DFT results

GeNBr, two-dimensional structure, in the SnNBr lattice by MS2 -> ionization potential 7.12 eV
BiScS$_{3}$, two-dimensional structure by HSEsol -> ionization potential 7.00 eV
SnGeO$_{4}$, two-dimensional structure, +0.8% uniaxial strain along the shortest lattice vector by rSCAN -> ionization potential 8.88 eV
PbSnS$_{2}$, two-dimensional structure, biaxial strain ε$_{∥}$ = +0.75% by RPBE (remark: doubtful) -> ionization potential 4.89 eV
NbRhS$_{4}$, two-dimensional structure by DFT (LDA) -> ionization potential 5.97 eV
MoTe$_{2}$, two-dimensional structure by DFT-HSE06 -> ionization potential 5.19 eV
Sn2S3Se, sheet by HSEsol (remark: doubtful) -> ionization potential 6.82 eV
Mo$_{2}$SSe$_{3}$, two-dimensional structure by DFT (LDA) (remark: doubtful) -> ionization potential 5.96 eV